Relaxed structures from a DFT study of the reaction CH3* + H* → CH4(g) (recombinative desorption) at two bonded surface atoms (Ga-CH3 and N-H) on otherwise clean GaN(10-10), with one Si atom in the nearest like top site that isn't bonded to the site

They can include metastable forms and reference structures, such as a clean host or a free molecule. Learned potentials proposed many of the starting structures, and made any amorphous part.

A slab (CGa47H20N48Si, net moment 1 μB), relaxed in r2SCAN+rVV10 with the first 48 atoms held:
117
Lattice="12.7076 0 0 0 10.3482 0 0 0 25" pbc="T T F"
H 0 4.658 6
H 3.177 4.658 6
H 6.354 4.658 6
H 9.531 4.658 6
H 0 9.832 6
H 3.177 9.832 6
H 6.354 9.832 6
H 9.531 9.832 6
H 0 2.281 6.529
H 3.177 2.281 6.529
H 6.354 2.281 6.529
H 9.531 2.281 6.529
H 0 7.455 6.529
H 3.177 7.455 6.529
H 6.354 7.455 6.529
H 9.531 7.455 6.529
Ga 0 0 7.483
Ga 3.177 0 7.483
Ga 6.354 0 7.483
Ga 9.531 0 7.483
N 0 1.949 7.483
N 3.177 1.949 7.483
N 6.354 1.949 7.483
N 9.531 1.949 7.483
Ga 0 5.174 7.483
Ga 3.177 5.174 7.483
Ga 6.354 5.174 7.483
Ga 9.531 5.174 7.483
N 0 7.123 7.483
N 3.177 7.123 7.483
N 6.354 7.123 7.483
N 9.531 7.123 7.483
Ga 1.589 2.587 8.4
Ga 4.765 2.587 8.4
Ga 7.942 2.587 8.4
Ga 11.119 2.587 8.4
N 1.589 4.536 8.4
N 4.765 4.536 8.4
N 7.942 4.536 8.4
N 11.119 4.536 8.4
Ga 1.589 7.761 8.4
Ga 4.765 7.761 8.4
Ga 7.942 7.761 8.4
Ga 11.119 7.761 8.4
N 1.589 9.71 8.4
N 4.765 9.71 8.4
N 7.942 9.71 8.4
N 11.119 9.71 8.4
N 1.598 1.926 10.213
N 4.751 1.924 10.223
N 7.934 1.933 10.228
N 11.13 1.927 10.23
Ga 1.589 5.132 10.236
Ga 4.77 5.139 10.227
Ga 7.943 5.125 10.245
Ga 11.114 5.132 10.243
N 1.589 7.097 10.222
N 4.764 7.102 10.223
N 7.942 7.092 10.222
N 11.12 7.098 10.223
Ga 1.587 10.314 10.243
Ga 4.762 10.312 10.245
Ga 7.943 10.317 10.243
Ga 11.122 10.31 10.248
Ga 0.03 2.589 11.114
Ga 6.322 2.567 11.144
Ga 9.533 2.583 11.11
N 3.195 4.514 11.134
N 12.706 4.523 11.142
Ga 0.001 7.761 11.111
Ga 3.173 7.769 11.105
Ga 6.357 7.769 11.1
Ga 9.531 7.759 11.109
Ga 3.173 2.572 11.156
N 6.341 4.515 11.159
N 9.529 4.521 11.169
N 0.003 9.699 11.171
N 3.172 9.703 11.168
N 6.356 9.698 11.155
N 9.53 9.695 11.159
N 0.109 1.945 13.018
N 6.31 1.925 13
N 9.551 1.901 13.005
N 3.079 1.967 13.027
Ga 3.14 5.078 12.991
Ga 6.388 5.115 13.024
N 0.007 7.041 13.003
N 3.169 7.029 12.999
N 6.353 7.064 12.996
N 9.533 7.071 13.005
Ga 0.003 5.088 13.056
Ga 9.534 5.118 13.097
Ga 0.02 10.318 13.098
Ga 3.153 10.343 13.093
Ga 6.353 10.328 13.074
Ga 9.534 10.302 13.081
Ga 7.925 2.695 13.627
Ga 11.158 2.703 13.64
Ga 1.59 7.881 13.622
Ga 4.754 7.9 13.591
Ga 7.941 7.9 13.631
Ga 11.131 7.89 13.632
N 1.593 4.312 13.726
Si 1.602 2.614 13.825
N 4.754 9.682 13.84
N 4.758 4.486 13.855
N 7.935 4.496 13.892
N 11.13 4.496 13.887
N 1.592 9.66 13.887
N 7.938 9.691 13.88
N 11.13 9.686 13.874
Ga 4.734 2.512 14.057
H 4.748 4.814 14.821
C 4.763 2.031 15.948
H 4.779 0.948 16.06
H 5.647 2.451 16.436
H 3.877 2.423 16.452

A slab (Ga47H16N48Si, net moment 1 μB), relaxed in r2SCAN+rVV10 with the first 48 atoms held:
112
Lattice="12.7076 0 0 0 10.3482 0 0 0 25" pbc="T T F"
H 0 4.658 6
H 3.177 4.658 6
H 6.354 4.658 6
H 9.531 4.658 6
H 0 9.832 6
H 3.177 9.832 6
H 6.354 9.832 6
H 9.531 9.832 6
H 0 2.281 6.529
H 3.177 2.281 6.529
H 6.354 2.281 6.529
H 9.531 2.281 6.529
H 0 7.455 6.529
H 3.177 7.455 6.529
H 6.354 7.455 6.529
H 9.531 7.455 6.529
Ga 0 0 7.483
Ga 3.177 0 7.483
Ga 6.354 0 7.483
Ga 9.531 0 7.483
N 0 1.949 7.483
N 3.177 1.949 7.483
N 6.354 1.949 7.483
N 9.531 1.949 7.483
Ga 0 5.174 7.483
Ga 3.177 5.174 7.483
Ga 6.354 5.174 7.483
Ga 9.531 5.174 7.483
N 0 7.123 7.483
N 3.177 7.123 7.483
N 6.354 7.123 7.483
N 9.531 7.123 7.483
Ga 1.589 2.587 8.4
Ga 4.765 2.587 8.4
Ga 7.942 2.587 8.4
Ga 11.119 2.587 8.4
N 1.589 4.536 8.4
N 4.765 4.536 8.4
N 7.942 4.536 8.4
N 11.119 4.536 8.4
Ga 1.589 7.761 8.4
Ga 4.765 7.761 8.4
Ga 7.942 7.761 8.4
Ga 11.119 7.761 8.4
N 1.589 9.71 8.4
N 4.765 9.71 8.4
N 7.942 9.71 8.4
N 11.119 9.71 8.4
N 1.588 1.918 10.21
N 4.753 1.925 10.23
N 7.942 1.924 10.227
N 11.131 1.925 10.23
Ga 1.589 5.138 10.237
Ga 4.771 5.134 10.239
Ga 7.942 5.13 10.248
Ga 11.114 5.134 10.239
N 1.588 7.102 10.222
N 4.765 7.1 10.223
N 7.942 7.095 10.222
N 11.12 7.1 10.223
Ga 1.588 10.305 10.246
Ga 4.762 10.308 10.248
Ga 7.942 10.307 10.246
Ga 11.123 10.308 10.248
Ga 0.026 2.592 11.116
Ga 3.151 2.592 11.117
Ga 6.346 2.585 11.11
Ga 9.539 2.585 11.11
N 3.181 4.524 11.136
N 12.703 4.524 11.136
Ga 0.001 7.76 11.113
Ga 3.176 7.76 11.113
Ga 6.354 7.758 11.11
Ga 9.531 7.758 11.11
N 6.353 4.52 11.164
N 9.531 4.52 11.164
N 0.002 9.699 11.172
N 3.175 9.699 11.172
N 6.353 9.693 11.16
N 9.531 9.693 11.16
N 0.11 1.941 13.02
N 3.067 1.941 13.02
N 6.333 1.897 13.003
N 9.552 1.897 13.003
Ga 0.004 5.087 13.048
Ga 3.173 5.087 13.048
N 0.007 7.04 13.003
N 3.17 7.04 13.003
N 6.349 7.07 13.004
N 9.535 7.071 13.004
Ga 6.349 5.119 13.09
Ga 9.536 5.119 13.09
Ga 0.019 10.314 13.099
Ga 3.158 10.314 13.099
Ga 6.35 10.296 13.082
Ga 9.534 10.296 13.082
Ga 4.727 2.703 13.641
Ga 7.942 2.708 13.636
Ga 11.157 2.703 13.641
Ga 1.588 7.876 13.628
Ga 4.753 7.888 13.635
Ga 7.942 7.89 13.638
Ga 11.132 7.888 13.635
N 1.588 4.309 13.707
Si 1.588 2.624 13.833
N 4.754 4.495 13.88
N 7.942 4.5 13.884
N 11.131 4.495 13.88
N 1.588 9.657 13.891
N 4.754 9.684 13.875
N 7.942 9.683 13.883
N 11.13 9.684 13.875
